First-principles data

[HSE06 on r2SCAN geometries] amorphous Ga-Zn-O with Ga:Zn = 5:1, Ga atom (bonded to 6 O; 3.50 Å from the defect) at an O vacancy holding one H (charge +1; as H on metal; the missing O was bonded to 3 Ga; nearest metals Ga at 1.7 Å, Ga at 2.3 Å, Ga at 2.5 Å, Ga at 2.9 Å and Ga at 3.3 Å) (remark: such values missed their lab check; a learned potential made the glass): ⁷¹Ga NMR quadrupolar coupling parameter C_Q = 19.8 MHz
[r²SCAN] amorphous In-Ga-O with In:Ga = 1:2, Ga atom (bonded to 4 O; 3.88 Å from the defect) at interstitial H (charge -1; as a hydroxyl; nearest metals Ga at 2.4 Å, Ga at 2.6 Å, In at 2.7 Å, Ga at 2.9 Å and In at 2.9 Å) (remark: such values missed their lab check; a learned potential made the glass; metals trap two of the electrons, and in HSE06 such forms are almost never as stable as charge +1; includes a lasting rearrangement of the glass): ⁷¹Ga NMR quadrupolar coupling parameter C_Q = -16.4 MHz, electric-field-gradient (EFG) asymmetry η = 0.57
[HSE06 on r2SCAN geometries] amorphous In-Ga-O with In:Ga = 2:1, Ga atom (bonded to 4 O; 3.95 Å from the defect) at an O vacancy (charge +2; the missing O was bonded to 2 In and 2 Ga; nearest metals In at 2.1 Å, Ga at 2.2 Å, In at 2.2 Å, Ga at 2.5 Å and Ga at 3.7 Å) (remark: such values missed their lab check; a learned potential made the glass): ⁷¹Ga NMR quadrupolar coupling parameter C_Q = 24.3 MHz
[HSE06 on r2SCAN geometries] amorphous In-Ga-O with In:Ga = 1:5, Ga atom (bonded to 5 O at 1.86 to 2.02 Å) (the 2nd highest in coupling of 3 such), defect-free, quenched sample 7 (remark: such values missed their lab check; a learned potential made the glass): ⁷¹Ga NMR quadrupolar coupling parameter C_Q = 11.1 MHz
[r²SCAN] amorphous InGaZnO₄, Ga atom (neighbours O at 1.86, 1.87, 1.91 and 2.19 Å; H at 1.66 Å; nearest metal Zn at 3.03 Å; 1.66 Å from the defect) at an O vacancy holding one H (charge -1; as H on metal; the missing O was bonded to 2 In and 1 Zn; nearest metals In at 1.8 Å, In at 1.9 Å, Zn at 2.2 Å, Ga at 2.8 Å and Ga at 3.0 Å) (remark: such values missed their lab check; a learned potential made the glass; the structure isn't a minimum in HSE06; it may ionize in a larger cell; metals trap two of the electrons, and in HSE06 such forms are almost never as stable as charge +1; the sign means little, as η is near 1): ⁷¹Ga NMR quadrupolar coupling parameter C_Q = 10.1 MHz, electric-field-gradient (EFG) asymmetry η = 0.94
[HSE06 on r2SCAN geometries] amorphous In-Ga-O with In:Ga = 1:1, Ga atom (bonded to 4 O at 1.81 to 1.88 Å), defect-free, quenched sample 6 (remark: such values missed their lab check; a learned potential made the glass): ⁷¹Ga NMR quadrupolar coupling parameter C_Q = -14.8 MHz
[LAK on r2SCAN geometries] a-InGaZnO (In:Ga:Zn = 1:4:1), Ga atom (bonded to 5 O; 3.68 Å from the defect) at interstitial H (charge -1; as H on metal; nearest metals Zn at 1.6 Å, Ga at 1.8 Å, Ga at 2.4 Å, Ga at 2.8 Å and Ga at 2.9 Å) (remark: such values missed their lab check; a learned potential made the glass; usually not the lowest form at this charge; includes a lasting rearrangement of the glass): ⁷¹Ga NMR quadrupolar coupling parameter C_Q = 10.5 MHz
[HSE06 on r2SCAN geometries] amorphous Ga-Zn-O with Ga:Zn = 1:2, Ga atom (bonded to 4 O; 3.61 Å from the defect) at interstitial H (charge -1; as H on metal; nearest metals Zn at 1.7 Å, Zn at 1.8 Å, Zn at 1.9 Å, Zn at 2.6 Å and Zn at 3.3 Å) (remark: such values missed their lab check; a learned potential made the glass; usually not the lowest form at this charge): ⁷¹Ga NMR quadrupolar coupling parameter C_Q = -3.9 MHz
[HSE06 on r2SCAN geometries] amorphous In-Ga-Zn oxide (In:Ga:Zn = 1:3:2), Ga atom (bonded to 4 O; 3.77 Å from the defect) at interstitial H (charge +1; as a hydroxyl; nearest metals Zn at 2.3 Å, In at 2.6 Å, Ga at 2.8 Å, Zn at 2.9 Å and Ga at 2.9 Å) (remark: such values missed their lab check; a learned potential made the glass; includes a lasting rearrangement of the glass): ⁷¹Ga NMR quadrupolar coupling parameter C_Q = -9.2 MHz
[LAK on r2SCAN geometries] amorphous Ga-Zn-O with Ga:Zn = 2:1, Ga atom (bonded to 4 O; 3.34 Å from the defect) at an O vacancy holding one H (charge -1; as H on metal; the missing O was bonded to 2 Ga and 2 Zn; nearest metals Ga at 1.6 Å, Ga at 2.1 Å, Zn at 2.4 Å, Zn at 3.3 Å and Zn at 3.4 Å) (remark: such values missed their lab check; a learned potential made the glass; metals trap two of the electrons; includes a lasting rearrangement of the glass): ⁷¹Ga NMR quadrupolar coupling parameter C_Q = 12.6 MHz
[LAK on r2SCAN geometries] amorphous In-Ga-Zn oxide (In:Ga:Zn = 2:3:1), Ga atom (bonded to 4 O; to 5 O without the defect; 2.37 Å from the defect) at an O vacancy (charge +2; the missing O was bonded to 2 In and 2 Ga; nearest metals Ga at 2.1 Å, In at 2.3 Å, Ga at 2.4 Å, In at 2.7 Å and Ga at 3.3 Å) (remark: such values missed their lab check; a learned potential made the glass): ⁷¹Ga NMR quadrupolar coupling parameter C_Q = -20.2 MHz
[LAK on r2SCAN geometries] a-InGaZnO (In:Ga:Zn = 3:1:1), Ga atom (with a share of the trapped electrons; neighbours O at 1.91, 1.91 and 2.01 Å; nearest metal In at 2.86 Å; 1.44 Å from the defect) at an O vacancy with one H 2.9 Å away (charge -1; as H on metal; the missing O was bonded to 2 In, 1 Ga and 1 Zn; the metals nearest to the vacant site are Ga at 1.4 Å, In at 2.0 Å, In at 2.2 Å, Zn at 2.4 Å and Ga at 3.2 Å) (remark: such values missed their lab check; a learned potential made the glass; the structure isn't a minimum in HSE06; it may ionize in a larger cell; metals trap two of the electrons, and in HSE06 such forms are almost never as stable as charge +1): ⁷¹Ga NMR quadrupolar coupling parameter C_Q = -26.4 MHz, electric-field-gradient (EFG) asymmetry η = 0.65